DFT (PBEsol) gives the (001) surface of Ni2Cu (I41/amd) (15.7 Å film) a specific surface energy of 2.25 J/m2. PET-OMat-S (machine-learned potential) gives the U$_2$Pd$_2$Sn (100) surface (No. 127) (11.2 Å slab) a specific surface energy of 1.25 J/m2. PET-OMat-S (machine-learned potential) predicts that the Y$_2$NiAs$_2$ (11$\bar{2}$0) surface (No. 194) (6.1 Å slab) has a specific surface energy of 1.32 J/m2. GAM predicts that the CoPd$_3$ (11$\bar{2}$0) surface (No. 166) (8.1 Å slab) has a specific surface energy of 1.39 J/m2. DFT-LDA predicts that the (10-10) surface of Ti6Al2O (P-3m1) (9.9 Å film) (remark: doubtful: it includes the strain energy of another functional's geometry) has a specific surface energy of 2.18 J/m2. HSE06 hybrid DFT predicts that the Pd$_4$Ge (100) surface (No. 65) (4.0 Å slab) (remark: doubtful: it includes the strain energy of another functional's geometry) has a specific surface energy of 1.21 J/m2. PET-OMat-S (machine-learned potential) predicts that the Sc$_5$Co$_4$Cu (110) surface (No. 123) (6.5 Å slab) has a specific surface energy of 1.48 J/m2. r2SCAN meta-GGA gives the rutile IrO$_2$ (101) surface (10.3 Å slab) a specific surface energy of 2.00 J/m2. r2SCAN meta-GGA gives the Ti$_3$Fe$_2$Pd (110) surface (No. 123) (10.1 Å slab) a specific surface energy of 2.31 J/m2. PET-OMat-S (machine-learned potential) predicts that the (010) surface of NiGeP3 (Cc) (5.3 Å film) has a specific surface energy of 0.83 J/m2. r2SCAN meta-GGA gives the (110) surface of MnNiSn (F-43m) (10.2 Å film) a specific surface energy of 1.30 J/m2. PET-OMat-S (machine-learned potential) predicts that the (11-20) surface of Ni3Fe (R-3m) (7.4 Å film) has a specific surface energy of 2.40 J/m2. HISS gives the HfTaSi (100) surface (No. 129) (7.6 Å slab) (remark: doubtful: it includes the strain energy of another functional's geometry) a specific surface energy of 2.81 J/m2. r2SCAN+SOC predicts that the LaCu$_2$P$_2$ (100) surface (No. 139) (7.7 Å slab) has a specific surface energy of 1.13 J/m2. optB88-vdW predicts that the RuCu$_2$Al$_6$ (10$\bar{1}$0) surface (No. 164) (10.5 Å slab) (remark: doubtful: it includes the strain energy of another functional's geometry) has a specific surface energy of 1.55 J/m2. DFT-LDA predicts that the MgPb$_2$SSe$_2$ (100) surface (No. 44) (4.1 Å slab) (remark: doubtful: it includes the strain energy of another functional's geometry) has a specific surface energy of 0.39 J/m2. DFT-LDA gives the RbKCaH$_4$ (100) surface (No. 107) (8.8 Å slab) (remark: doubtful: it includes the strain energy of another functional's geometry) a specific surface energy of 0.37 J/m2. DFT (PBEsol) gives the CaLa$_5$ (110) surface (No. 123) (10.3 Å slab) a specific surface energy of 0.81 J/m2. MACE-MPA-0 (machine-learned potential) gives the Ca$_2$LuSbO$_6$ (11$\bar{2}$0) surface (No. 148) (5.7 Å slab) a specific surface energy of 1.13 J/m2. PBEsol+D3(BJ) gives the MgSiO$_3$ post-perovskite (110) surface (No. 63) (7.7 Å slab) (remark: doubtful: it includes the strain energy of another functional's geometry) a specific surface energy of 2.69 J/m2. DFT (PBEsol) predicts that the (110) surface of Mn2CoZn (P4mm) (8.0 Å film) (remark: doubtful) has a specific surface energy of 2.50 J/m2. PET-OMat-S (machine-learned potential) predicts that the Ni$_7$Cu$_3$ (110) surface (No. 12) (10.1 Å slab) has a specific surface energy of 2.31 J/m2. HSE06 hybrid DFT predicts that the VGaO$_3$ (110) surface (No. 63) (9.0 Å slab) (remark: not the ground state; doubtful: the cell's symmetry or starting geometry may have kept it from a lower structure) has a specific surface energy of 2.16 J/m2. r2SCAN meta-GGA predicts that the (101) surface of Y5NiAu4 (P4/mmm) (3.4 Å film) has a specific surface energy of 1.30 J/m2. SOGGA predicts that the La$_2$CoMnO$_6$ (010) surface (No. 14) (10.8 Å slab) (remark: doubtful: it includes the strain energy of another functional's geometry) has a specific surface energy of 1.27 J/m2. MS0 predicts that the HfZrCoSi$_2$ (100) surface (No. 119) (7.6 Å slab) (remark: doubtful: it includes the strain energy of another functional's geometry) has a specific surface energy of 1.76 J/m2. r2SCAN meta-GGA predicts that the VSnO$_2$ (11$\bar{2}$0) surface (No. 166) (6.1 Å slab) (remark: doubtful) has a specific surface energy of 0.80 J/m2. DFT-LDA predicts that the Pd$_4$Au$_5$ (100) surface (No. 139) (4.3 Å slab) (remark: doubtful: it includes the strain energy of another functional's geometry) has a specific surface energy of 2.14 J/m2. r2SCAN+SOC predicts that the AuIn$_4$Sb (11$\bar{2}$0) surface (No. 166) (4.6 Å slab) (remark: doubtful: it includes the strain energy of another functional's geometry) has a specific surface energy of 0.49 J/m2. HISS+SOC gives the Ir$_2$CoAl$_4$ (0001) surface (No. 166) (13.3 Å slab) (remark: doubtful: it includes the strain energy of another functional's geometry) a specific surface energy of 1.71 J/m2. vdW-DF3-opt2 gives the AlB2-type ScB$_2$ (10$\bar{1}$1) surface (No. 191) (8.5 Å slab) (remark: doubtful: it includes the strain energy of another functional's geometry) a specific surface energy of 2.67 J/m2. DFT-LDA gives the B19 WIr (001) surface (4.8 Å slab) (remark: doubtful: it includes the strain energy of another functional's geometry) a specific surface energy of 2.90 J/m2.